[LDA] Cu6PdPt (P4/mmm), Zn_Pd defect, site fraction 1/4: DOS near E_F (about ±0.4 eV) = 0.332 states/eV per atom
[r2SCAN] Sb3SnTe4Y8 (R-3m), Lu_Y defect (next to 2 Sb, 1 Sn and 3 Te), Lu doping level: 6.25%: DOS near E_F (about ±0.4 eV) = 0.329 states/eV per atom
[AM05] Cu2LaMg6 (P4/mmm) (remark: doubtful: the k-mesh, or the interpolation on it, may be too coarse): DOS near E_F (about ±0.4 eV) = 0.563 states/eV per atom
[rVV10] Hf2SeTe5Zr (P3m1), Y_Hf defect (next to 3 Se and 3 Te), Y doping level: 25%: DOS near E_F (about ±0.4 eV) = 0.328 states/eV per atom
[r2SCAN] Ag3Al2Ga (Pmmn): DOS near E_F (about ±0.4 eV) = 0.229 states/eV per atom
[HSE06] GePd3 (I4/mcm): DOS near E_F (about ±0.4 eV) = 0.186 states/eV per atom
[HSE06] Ag5CaLa4 (P4/mmm), neutral Ca_La defect (site 1 of 2), supercell size: 40 atoms: DOS near E_F (about ±0.4 eV) = 0.687 states/eV per atom
[r2SCAN] PtRh4Ru5 (Pm), neutral Ru_Rh defect (next to 2 Pt, 4 Rh and 6 Ru), supercell size: 40 atoms: DOS near E_F (about ±0.4 eV) = 1.112 states/eV per atom
[PBEsol] KNa2CrO4 (I-42m), Ba substituting for K, 1 in 4: DOS near E_F (about ±0.4 eV) = 0.327 states/eV per atom, DOS spin polarization near E_F = 99.82 %, cell spin magnetic moment = 5 μB, highest spin moment of any atom = 0.969 μB
[PBEsol] Mg3Sc4Hf (P4/mmm): DOS near E_F (about ±0.4 eV) = 1.140 states/eV per atom
[r2SCAN] AlPtZn2 (P6_3/mmc), neutral V_Al defect, supercell size: 32 atoms: DOS near E_F (about ±0.4 eV) = 0.254 states/eV per atom
[r2SCAN] CaCu4In8 (C2/m): DOS near E_F (about ±0.4 eV) = 0.311 states/eV per atom
[r2SCAN-L] AsLa4Te7 (P-4m2), neutral H_i defect, supercell size: 24 atoms: DOS near E_F (about ±0.4 eV) = 0.253 states/eV per atom
[HISS] Y2Pd4CuGa3 (P-4m2), neutral Cu-on-Ga antisite (5-fold site), 40-atom cell: DOS near E_F (about ±0.4 eV) = 0.381 states/eV per atom
[r2SCAN] Cu2CoTi3S8 (R-3m): DOS near E_F (about ±0.4 eV) = 0.350 states/eV per atom, DOS spin polarization near E_F = 44.46 %, highest spin moment of any atom = 0.702 μB
[LDA] HfCoSi (P4/nmm): DOS near E_F (about ±0.4 eV) = 0.700 states/eV per atom
[SOGGA] InBi (P4/nmm): DOS near E_F (about ±0.4 eV) = 0.356 states/eV per atom
[PBEsol] Au2Nb5 (I4/mmm), neutral O_i defect, supercell size: 35 atoms: DOS near E_F (about ±0.4 eV) = 0.819 states/eV per atom
[PBEsol] TaNbPd (P4/nmm), neutral Nb vacancy, 24-atom cell: DOS near E_F (about ±0.4 eV) = 0.770 states/eV per atom
[r2SCAN] Ca2CuGe3Pt4 (P-4m2), neutral V_Pt defect (site 2 of 3), supercell size: 30 atoms: DOS near E_F (about ±0.4 eV) = 0.423 states/eV per atom
[HSE06] SSb3Zr5 (P6_3/mcm), Pb_Sb defect, site fraction 1/12: DOS near E_F (about ±0.4 eV) = 0.447 states/eV per atom
[HSE06] CrNiGe (Cmcm): DOS near E_F (about ±0.4 eV) = 0.297 states/eV per atom, highest spin moment of any atom = 3.365 μB
[PBEsol] AlBa2Sn3Zn4 (P-4m2), neutral Al_Zn defect (site 2 of 3), supercell size: 30 atoms: DOS near E_F (about ±0.4 eV) = 0.284 states/eV per atom
[PBEsol] CrIr3 (Pm-3m), Ni_Ir defect, Ni doping level: 16.7%: DOS near E_F (about ±0.4 eV) = 1.001 states/eV per atom, DOS spin polarization near E_F = 36.95 %, cell spin magnetic moment = 2.359 μB, highest spin moment of any atom = 1.656 μB
[LDA] Ge6Na (Cmcm): DOS near E_F (about ±0.4 eV) = 0.301 states/eV per atom
[HSE06] Ag3Ca2Sc (P4/mmm): DOS near E_F (about ±0.4 eV) = 0.597 states/eV per atom, G_VRH = 16.96 GPa, Young's modulus (Voigt–Reuss–Hill average) = 45.28 GPa, elastic modulus C11 = 63.88 GPa, elastic modulus C12 = 39.34 GPa, elastic modulus C13 = 33.00 GPa
[PBEsol] BCaPt3 (Pm), neutral B_Pt defect (12-fold site), supercell size: 30 atoms: DOS near E_F (about ±0.4 eV) = 0.316 states/eV per atom
[HISS] SSe7Ta2W2 (P3m1): DOS near E_F (about ±0.4 eV) = 0.288 states/eV per atom
[EV93] BaO8ScV2 (P-3m1), neutral Ba_i defect, supercell size: 36 atoms: DOS near E_F (about ±0.4 eV) = 0.570 states/eV per atom, DOS spin polarization near E_F = -8.53 %, cell spin magnetic moment = 0.689 μB, highest spin moment of any atom = 0.070 μB
[r2SCAN] LaScZn4 (F-43m), neutral Sc-on-La antisite, 24-atom cell: DOS near E_F (about ±0.4 eV) = 0.678 states/eV per atom
[SCAN+rVV10] C15 TiCo2 (Fd-3m): DOS near E_F (about ±0.4 eV) = 1.285 states/eV per atom
[rev-vdW-DF2] GaRh5S8 (F222), neutral H_i defect, supercell size: 28 atoms: DOS near E_F (about ±0.4 eV) = 0.436 states/eV per atom